Task: estimate the transition-state theory on rev-vdW-DF2//r²SCAN+rVV10 (no better than guessing on published processes) result for the initial uptake of HfCl4 with no inhibitor on clean Ta(110) vs. amorphous SiO<sub>2</sub> with 4.1 OH/nm² (under 10 Pa of precursor) (remark: this method missed its lab check on sticking probabilities; first steps on ideal surfaces, not a film's selectivity; one patch of a glass that a learned potential made; the slab has a lower form; this approach missed its lab check on selectivity; uptake on Ta(110) may be too high).
Answer: base-10 logarithm of the uptake rate on Ta(110) relative to SiO<sub>2</sub> at 150 °C 0.1, base-10 logarithm of the uptake rate on Ta(110) relative to SiO<sub>2</sub> at 250 °C 0.4 and base-10 logarithm of the uptake rate on Ta(110) relative to SiO<sub>2</sub> at 350 °C 1.0